Calculated properties

the reaction CHNH* → CH* + NH* on Ir(111)
functional: r²SCAN+rVV10//rev-vdW-DF2
remark: the same calculation in rev-vdW-DF2 missed its lab check
activation barrier from the adsorbed reactant: 1.42 eV

intermediate in the aqueous oxidation of the Ga-P bond of GaCl2(H2O)-PH2 (a cluster model of GaP) by Br2, 3 further explicit waters, etchant at 1 mol/L, multistep oxidation; at this point: with the bond whole and no new group other than water on the metal after the oxidant has split
functional: B3LYP-D4/C-PCM
Ga-P distance (bond to the leaving group): 2.659 Å

fragmentation Ta(NH3)Br3(a) → TaBr3(a) + NH3(a) on (10-11)-oriented ε-TaN with nitrogen termination
functional: rev-vdW-DF2
Ta-N distance in the transition state (breaking bond): 3.35 Å
magnitude of the transition state's imaginary frequency (rigid slab): 187 cm-1
net Bader charge on the adsorbate in the transition state: -0.25 e
zero-point correction to the forward barrier: -0.07 eV

amorphous InGaZnO4 (cooled at 270 K/ps), In atom (neighbours O at 2.07, 2.08, 2.09, 2.16 and 2.57 Å; nearest metal Zn at 3.03 Å; 3.21 Å from the defect) at interstitial H (charge +1; as a hydroxyl; nearest metals Ga at 2.3 Å, Ga at 2.5 Å, In at 3.2 Å, Ga at 3.4 Å and In at 3.5 Å)
functional: r²SCAN ΔSCF
remark: not checked against measurements; a learned potential made the glass; includes a lasting rearrangement of the glass; without the cell's charged background, about 0.2 eV higher per unit of positive charge
core-level In 3d binding-energy shift (relative to its element's mean in the defect-free film): 0.75 eV

reaction in which OH⁻, accompanied by N(CH3)4⁺, splits the Si–N bond of the silicon nitride model fragment SiF3-NHSiH3 in an aqueous medium, 3 further explicit waters, etchant at 1 mol/L, its parts already together, associative path
functional: PBE0-D3(BJ)/SMD//B3LYP-D4
remark: this method missed its lab check
Gibbs energy of the reactant complex relative to the separated reactants (25 °C): 0.4 kJ/mol
Gibbs energy of the first transition state relative to the separated reactants (Si-O forms and H transfer, 25 °C): 19.1 kJ/mol
Gibbs energy of the first intermediate relative to the separated reactants (adduct, 25 °C): -73.0 kJ/mol
Gibbs energy of the second transition state relative to the separated reactants (H transfer, 25 °C): -18.7 kJ/mol
Gibbs energy of the second intermediate relative to the separated reactants (adduct, 25 °C): -22.7 kJ/mol
Gibbs energy of the third intermediate relative to the separated reactants (adduct, 25 °C): -33.4 kJ/mol

clean m-HfO2(001), Cl atom (in ClMoO2; bonded to Mo, and to Hf of the surface) of reacted MoO2Cl2 (split into ClMoO2 (on Hf and O) and Cl (on Hf)), coverage 0.95 per nm²
functional: HSE06 ΔSCF on r²SCAN+rVV10 geometries
remark: its lab check passed, but had no case like this; the surface is metastable, as it has a lower form; other products may be lower
core-level Cl 2p3/2 binding energy (from the vacuum level of the adsorbate-free surface, calibrated to one measured line): 203.91 eV

pristine W(110), surface W atom (bonded to H and 10 W, and to C of the adsorbate; level with the adsorbate-free surface's top heavy atom; one of 3 alike) beside reacted AlEt3 (split into C2H5Al (on W) and 2 × C2H5 (on W)), coverage 0.88 per nm²
functional: r²SCAN ΔSCF on r²SCAN+rVV10 geometries
remark: its lab check passed, but had no case like this; other products may be lower
core-level W 4f7/2 binding energy (from the Fermi level, calibrated to one measured line): 31.26 eV
core-level W 4f7/2 binding-energy shift (relative to the substrate's own line): -0.13 eV
initial-state part of the W 4f7/2 shift (relative to the substrate's own line): 0.04 eV
final-state (screening) part of the W 4f7/2 shift (relative to the substrate's own line): -0.17 eV

Al2O3 (amorphous, bare surface), surface O atom (bonded to 2 Al; 3.7 Å below the adsorbate-free surface's top heavy atom) beside reacted H2O (split into OH (on Al) and H (on O)), coverage 0.90 per nm²
functional: HSE06 ΔSCF on r²SCAN+rVV10 geometries
remark: one small patch, and a learned potential made the glass; other products may be lower
core-level O 1s binding energy (from the vacuum level of the adsorbate-free surface, calibrated to one measured line): 535.48 eV
core-level O 1s binding-energy shift (relative to the substrate's own line): -1.34 eV

silylation channel of the gas-phase Zn(CH3)2 + Si2H6 reaction leading to Zn(SiH3)(CH3) + SiH3CH3
functional: PBE0-D3(BJ)//ωB97X-D3(BJ)
remark: not checked against measurements
reaction enthalpy at 298 K: -32.2 kJ/mol

α-cristobalite SiO2(101) with 4.9 single silanols per nm², reaction O-H* + SiMe3(OMe) → O-SiMe3* + MeOH (first ligand exchange), 1.63 nm² cell
functional: ωB97M-V//r²SCAN+rVV10 with a CCSD(T) cluster correction
remark: r2SCAN+rVV10 missed its lab check on barriers
activation barrier (from the adsorbed state): 1.33 eV
transition-state energy (relative to the separated reactants): 0.49 eV
reverse barrier (from the adsorbed products): 1.77 eV

[Co(C2H8N2)(H2O)4]³⁺ in aqueous solution, octahedral, singlet, ligand bound by 2 amine N; ligand, in any protonation state: ethylenediamine
functional: ωB97M-V/SMD//B3LYP-D4 with no outer waters
Wiberg bond order from Co to the ligand's amine N: 0.52
lowest Wiberg bond order from Co to water: 0.27
highest Wiberg bond order from Co to water: 0.34

hydroxylated wurtzite ZnO(0001), with 5.6 bridging OH per nm², reaction O-H* + SnMe4 → O-SnMe3* + CH4 (first ligand exchange), 1.08 nm² cell
functional: HSE06-D3(BJ)//r²SCAN+rVV10
remark: r2SCAN+rVV10 missed its lab check on barriers; the polar slab has an unscreened field
activation barrier (from the adsorbed state): 0.69 eV
transition-state energy (relative to the separated reactants): 0.01 eV
reverse barrier (from the adsorbed products): 1.21 eV
overall barrier (largest rise from any state to a later one, desorption included): 0.73 eV

gas-phase dissociation ZrMeF → ZrMe + F
functional: PBE0-D3(BJ)//ωB97X-D3(BJ)
remark: not checked against measurements; a ground state's spin is unsure
bond dissociation energy at 0 K: 6.70 eV

gas-phase reaction WCl5Br → WCl5 + Br
functional: PBE0-D3(BJ)
W-Br distance to the leaving ligand in the reactant: 2.439 Å
total Wiberg-Mayer bond order to the leaving ligand: 0.98
relaxed force constant of the bond that breaks: 184 N/m
Bader charge on the leaving ligand in the reactant: -0.36 e
electronic dissociation energy to unrelaxed fragments: 271 kJ/mol

TiN [Fm-3m], self-supporting film (orientation (100), thickness 0.64 nm), 3 atomic layers, with 5.6 O atoms/nm² adsorbed in an ordered layer on the top face, 300 K, current along [001]
functional: RPBE on rescaled r²SCAN geometries
remark: not checked against measurements; partly reconstructed from the ideal cut
ballistic conductance per width (Fermi level shifted by -0.2 eV): 5.21 G₀/nm
ballistic conductance per width (Fermi level shifted by -0.1 eV): 5.69 G₀/nm
ballistic conductance per width (Fermi level shifted by +0.1 eV): 5.84 G₀/nm
ballistic conductance per width (Fermi level shifted by +0.2 eV): 6.16 G₀/nm

ZrO2:Ti (6.25 cat%) in the monoclinic P21/c phase, stress-free, one quasi-random Zr30Ti2O64 cell
functional: DFT (LDA)
remark: not checked against measurements
shortest edge of the pseudocubic cell: 5.065 Å
middle edge of the pseudocubic cell: 5.162 Å
longest edge of the pseudocubic cell: 5.228 Å